Simulation summary

DFT-r2SCAN predicts that vacancy-mediated migration of Nb in zirconium disilicide (Cmcm, orthorhombic) (substitutional on the Zr site, bound to V_Zr, lattice parameters c < a < b) (remark: not checked against measurements; activation energies built on it missed their lab check) has a migration barrier within the (010) plane of 5.34 eV, an upper bound on the 3D migration barrier of 5.63 eV and an E_saddle,max (solute hops) − E_min (solute–vacancy pair) of 5.34 eV.

DFT-PBEsol gives F(i) migration in rock-salt tantalum carbide (Fm-3m, cubic) (path: the lowest for long-range travel) (remark: not checked against measurements) a diffusion energy barrier of 1.29 eV, an activation volume for migration (positive when the barrier increases with pressure) of 1.2 Å³, a rate of change of the diffusion barrier with equibiaxial tensile strain in the (001) plane of -42 meV/% and a change in migration barrier per unit tensile strain, uniaxial stress along [100] of -18 meV/%.